Simulation summary

Formula, Space group, Case, Theory, Remark, Result
Y₂CrNiGe₄, Amm2, -, LDA, not the ground state, density of states within about 0.2 eV of the Fermi level 0.665 states/eV per atom; spin polarisation near the Fermi level -26.82 %; largest spin moment on one atom 2.380 μB
CrNi₅C₂N₂, Cm, at 6 GPa, GGA-PBEsol, -, density of states within about 0.2 eV of the Fermi level 0.557 states/eV per atom
CdSnSeTe, I-4m2, -, r²SCAN, -, density of states within about 0.2 eV of the Fermi level 0.176 states/eV per atom
Ta₄VW, C2/m, +2.25% shear strain between [010] and [001], GGA-PBEsol, -, density of states within about 0.2 eV of the Fermi level 1.210 states/eV per atom; energy relative to the unstrained cell 1.627 meV/atom; shear stress 1.392 GPa